Calculated properties

rev-vdW-DF2//r2SCAN+rVV10 predicts that a neutral Pb atom on Si's site in 2×1-reconstructed clean Si(001) surface at −1.5% biaxial in-plane strain (lateral cell area of 2.29 nm²) (remark: r2SCAN+rVV10 missed its lab check) has a ΔE_seg (L9 → L6), <0 favourable of -0.04 eV.
HSE06 gives an arsenic atom occupying an oxygen lattice site (AsO) in ZrHfO4 (space group Cmmm) (Wyckoff site 4g with 1 Hf and 2 Zr neighbors at an average distance of 2.10 Å) (remark: the carriers may be the host's own; a charge may not be stable; not checked against measurements) a most positive stable charge of 7 e.
HSE06 gives an indium-on-phosphorus antisite (InP) in InP (charge +1, spin 3/2, about Td symmetry, nucleus: P with 4 In at 2.55 to 2.56 Å, 8.38 Å from the atom with the most spin, mean of 12 alike) a local spin population from Voronoi analysis of 0.015 electrons, a local s-channel spin population (PAW-sphere projection) of 0.001 electrons and an integrated p spin density inside the atomic PAW sphere of 0.008 electrons.
r²SCAN gives a defect pair of interstitial oxygen and a zirconium atom occupying an indium lattice site (O_i–Zr_In) in c-In2O3 (lowest-energy configuration for each charge state) (remark: not checked against measurements) a V_rel (q = -1, E_F = VBM) of 6.9 Å3, a charge-state -1 relaxation volume, Fermi level pinned to the conduction band edge of 1.5 Å3, a lowest (most negative or least positive) strain derivative of the formation energy among defect orientations, (001) biaxial tension, charge state -1, Fermi level at the valence band maximum of -77 meV/%, an upper bound over defect orientations of the formation energy change per unit tensile biaxial strain in the (001) plane, charge -1, Fermi level at VBM of -69 meV/%, a dE_f/dε for uniaxial stress ∥ [110] (ε > 0 in tension, q = -1, E_F = E_VBM, min. over orientations) of -49 meV/% and a formation energy change per unit tensile strain under [110] uniaxial stress, highest value over orientations, q = -1, E_F at the valence band maximum of 0 meV/%.
harmonic transition-state theory on r2SCAN+rVV10//rev-vdW-DF2 gives the reaction Ru(CH3)Cp(CO)2* → Ru(CH3)Cp(CO)* + CO* on Ru(0001) precovered with 7.5 CO per nm² (1.59 nm² cell) (remark: the same calculation in rev-vdW-DF2 missed its lab check on clean surfaces' barriers; may be too fast, as any rise to the separated fragments isn't counted) a decadic logarithm of the forward rate coefficient in s⁻¹ at 200 °C of 8.7, a decadic logarithm of the forward rate coefficient in s⁻¹ at 300 °C of 9.4, a decadic logarithm of the forward rate coefficient in s⁻¹ at 400 °C of 10.0 and a base-10 logarithm of the reaction probability per incident gas molecule at 300 °C, if not blocked by the layer of 0.0.
PBEsol + Landauer transport predicts that Co at the Σ3 (112) symmetric tilt boundary with a [1-10] tilt axis in fcc iridium (dopant on Ir site, 5.52 dopant atoms/nm²) (remark: the same calculation in r2SCAN missed its lab check on pure metals' clean boundaries; the functionals differ widely on the added resistance; what a magnetic solute adds depends strongly on the functional; may not be converged) has a RA of the spin-up channel alone of 1.38 fΩ m² and a spin-resolved specific resistance (spin down) of 1.24 fΩ m².
rev-vdW-DF2 predicts that adsorbed NH3 + adsorbed F → adsorbed NH2 + adsorbed HF on Si-terminated Mo5Si3(110) (remark: this method missed its lab check; a lower minimum lies just before the saddle) has an activation energy relative to the separately adsorbed reactants of 1.15 eV.
PBEsol predicts that a single Al adatom on Ti(0001) under 1.5% of biaxial compression (remark: not checked against measurements; the program warned about an electronic state) has a hopping diffusion barrier E_hop along the lowest-barrier direction of 0.030 eV.
binary-encounter-Bethe (BEB) theory on G0W0 levels//ωB97X-D3(BJ) predicts that gaseous Al(Me-amd) (name: (N,N'-dimethylacetamidinato)aluminium) (remark: not checked against measurements) has an electron energy at the peak of the ionisation cross section of 68 eV.
PBEsol predicts that orthorhombic antipolar HfO2 (space group No. 61, Pbca) containing aluminum on 3.12% and phosphorus on 3.12% of its cation sites (σ = 0, single SQS configuration, Hf30AlPO64) (remark: not checked against measurements) has a minimum pseudocubic lattice parameter of 4.987 Å, an intermediate axis length of the pseudocubic unit cell of 5.050 Å and a pseudocubic long-axis length of 5.212 Å.
r²SCAN gives an O atom (bonded to 3 In and 1 Ga; 2.87 Å from the defect) at an O vacancy holding one H (charge +1; as H on metal; the missing O was bonded to 2 In, 1 Ga and 1 Zn; nearest metals Ga at 1.9 Å, In at 2.3 Å, Zn at 2.5 Å, In at 2.7 Å and In at 3.9 Å) in amorphous oxide with a metal composition of In:Ga:Zn = 4:1:1 (remark: not checked against measurements; a learned potential made the glass; without the cell's charged background, about 0.2 eV higher per unit of positive charge; with the core hole its sign may differ) an O 1s XPS binding energy shift (initial-state approximation) referenced to the mean of all O sites in the defect-free film of 0.26 eV and an O 1s binding energy shift in the initial-state approximation, relative to the same atom without the defect of 0.07 eV.
r2SCAN+rVV10 predicts that a shorted capacitor of wurtzite Al0.67Sc0.33N (0001) between Au(001) electrodes (8 cation planes thick, ordered alloy with zigzag chains of the rarer cation, fcc Au strained to fit the film, abrupt single-domain model, planes counted from the interface that the polarization points away from) (remark: not checked against measurements) has a layer-resolved out-of-plane cation–anion polar shift (cation layer 1) of 0.41 Å, a layer-resolved out-of-plane cation–anion polar shift (cation layer 2) of 0.47 Å, a layer-resolved out-of-plane cation–anion polar shift (cation layer 3) of 0.48 Å, a layer-resolved out-of-plane cation–anion polar shift (cation layer 4) of 0.48 Å, a layer-resolved out-of-plane cation–anion polar shift (cation layer 5) of 0.48 Å and a layer-resolved out-of-plane cation–anion polar shift (cation layer 6) of 0.47 Å.